## amorphous indium gallium zinc oxide with an atomic ratio of In:Ga:Zn = 1:1:2, Zn atom (bonded to 4 O; 2.96 Å from the defect) at an O vacancy holding two H (charge 0; as two H on metals; the missing O was bonded to 2 In and 2 Zn; nearest metals Zn at 2.1 Å, Zn at 2.2 Å, In at 2.2 Å, In at 2.5 Å and Zn at 3.5 Å)
r2SCAN results
remark: not checked against measurements; a learned potential made the glass; with the core hole its sign may differ
ΔE_B(Zn 1s, initial state) with respect to the pristine-film Zn average: 0.01 eV
change in the atom's initial-state Zn 1s binding energy on introducing the defect: 0.11 eV

## amorphous InGaZnO4 quenched at 3 K/ps, Zn atom (bonded to 4 O; 3.51 Å from the defect) at an O vacancy holding one H (charge +1; as H on metal; the missing O was bonded to 1 Ga and 3 Zn; nearest metals Ga at 1.8 Å, Zn at 1.9 Å, Zn at 2.9 Å, Zn at 3.1 Å and Ga at 3.3 Å)
r2SCAN results
remark: not checked against measurements; a learned potential made the glass; includes a lasting rearrangement of the glass; without the cell's charged background, about 0.2 eV higher per unit of positive charge; with the core hole its sign may differ
ΔE_B(Zn 1s, initial state) with respect to the pristine-film Zn average: -0.06 eV
change in the atom's initial-state Zn 1s binding energy on introducing the defect: -0.02 eV

## amorphous indium gallium zinc oxide with an atomic ratio of In:Ga:Zn = 1:2:1, Zn atom (with a share of the trapped electrons; neighbours O at 2.00, 2.02 and 2.14 Å; nearest metal Ga at 2.45 Å; 2.73 Å from the defect) at interstitial H (charge -1; as a hydroxyl; nearest metals Ga at 2.5 Å, Ga at 2.6 Å, Ga at 2.6 Å, Ga at 2.6 Å and In at 2.6 Å)
r2SCAN results
remark: not checked against measurements; a learned potential made the glass; metals trap two of the electrons, and in HSE06 such forms are almost never as stable as charge +1; without the cell's charged background, about 0.2 eV higher per unit of positive charge; with the core hole its sign may differ
ΔE_B(Zn 1s, initial state) with respect to the pristine-film Zn average: 0.41 eV
change in the atom's initial-state Zn 1s binding energy on introducing the defect: 0.49 eV

## amorphous indium gallium zinc oxide with an atomic ratio of In:Ga:Zn = 1:3:6, Zn atom (bonded to 4 O; 3.67 Å from the defect) at interstitial H (charge -1; as a hydroxyl; nearest metals Zn at 2.4 Å, Ga at 2.4 Å, Zn at 2.6 Å, Ga at 2.9 Å and Zn at 3.2 Å)
r2SCAN results
remark: not checked against measurements; a learned potential made the glass; it may ionize in a larger cell; metals trap two of the electrons, and in HSE06 such forms are almost never as stable as charge +1; without the cell's charged background, about 0.2 eV higher per unit of positive charge; with the core hole its sign may differ
ΔE_B(Zn 1s, initial state) with respect to the pristine-film Zn average: -0.39 eV
change in the atom's initial-state Zn 1s binding energy on introducing the defect: -0.31 eV

## amorphous indium gallium zinc oxide with an atomic ratio of In:Ga:Zn = 1:1:4, Zn atom (with a share of the trapped electrons; neighbours O at 1.97, 2.05 and 2.07 Å; nearest metal Zn at 2.50 Å; 1.58 Å from the defect) at an O vacancy holding one H (charge -1; as H on metal; the missing O was bonded to 4 Zn; nearest metals Zn at 1.1 Å, Zn at 1.6 Å, Zn at 2.2 Å, Zn at 3.2 Å and Zn at 3.3 Å)
r2SCAN results
remark: not checked against measurements; a learned potential made the glass; metals trap two of the electrons, and in HSE06 such forms are almost never as stable as charge +1; includes a lasting rearrangement of the glass; without the cell's charged background, about 0.2 eV higher per unit of positive charge; with the core hole its sign may differ
ΔE_B(Zn 1s, initial state) with respect to the pristine-film Zn average: 0.59 eV
change in the atom's initial-state Zn 1s binding energy on introducing the defect: 0.80 eV

## amorphous In-Ga-Zn oxide (In:Ga:Zn = 3:1:2), Zn atom (bonded to 5 O; 3.67 Å from the defect) at an O vacancy holding one H (charge +1; as H on metal; the missing O was bonded to 2 In and 1 Ga; nearest metals In at 2.0 Å, In at 2.4 Å, Ga at 2.4 Å, Ga at 3.2 Å and Zn at 3.5 Å)
r2SCAN results
remark: not checked against measurements; a learned potential made the glass; without the cell's charged background, about 0.2 eV higher per unit of positive charge; with the core hole its sign may differ
ΔE_B(Zn 1s, initial state) with respect to the pristine-film Zn average: 0.03 eV
change in the atom's initial-state Zn 1s binding energy on introducing the defect: 0.00 eV

## amorphous indium gallium zinc oxide with an atomic ratio of In:Ga:Zn = 2:1:3, Zn atom (bonded to 4 O; 3.93 Å from the defect) at an O vacancy (charge +2; the missing O was bonded to 1 In, 1 Ga and 2 Zn; nearest metals Zn at 2.1 Å, Zn at 2.2 Å, In at 2.4 Å, Ga at 2.5 Å and In at 3.0 Å)
r2SCAN results
remark: not checked against measurements; a learned potential made the glass; without the cell's charged background, about 0.2 eV higher per unit of positive charge; with the core hole its sign may differ
ΔE_B(Zn 1s, initial state) with respect to the pristine-film Zn average: 0.39 eV
change in the atom's initial-state Zn 1s binding energy on introducing the defect: 0.12 eV

## amorphous indium gallium zinc oxide with an atomic ratio of In:Ga:Zn = 5:1:6, Zn atom (bonded to 4 O; to 5 O without the defect; 3.66 Å from the defect) at an O vacancy holding two H (charge +2; as one H on metal and a hydroxyl; the missing O was bonded to 1 In and 3 Zn; nearest metals Zn at 1.8 Å, In at 2.0 Å, Zn at 2.4 Å, Zn at 2.4 Å and In at 3.6 Å)
r2SCAN results
remark: not checked against measurements; a learned potential made the glass; includes a lasting rearrangement of the glass; without the cell's charged background, about 0.2 eV higher per unit of positive charge; with the core hole its sign may differ
ΔE_B(Zn 1s, initial state) with respect to the pristine-film Zn average: -0.16 eV
change in the atom's initial-state Zn 1s binding energy on introducing the defect: -0.05 eV